Task: estimate the r2SCAN meta-GGA result for BaMg9Ag3 (C2/m).
Answer: rigidity modulus 20.2 GPa, E 52.5 GPa, transverse contraction ratio 0.30, ρ_calc 3.79 g cm⁻³, bulk modulus −V(∂P/∂V) 43.1 GPa and Ranganathan–Ostoja-Starzewski anisotropy index 1.1

Q: What does r2SCAN meta-GGA give for cubic Sr4CuTi3O12 (Im-3m)?
A: The absorption cross section per particle volume (C_abs/V) for a small sphere immersed in water, 400 to 700 nm is 7.6 μm²/μm³ and the absorption cross section per particle volume (C_abs/V) for a small sphere immersed in water, 700 to 1350 nm is 11 μm²/μm³.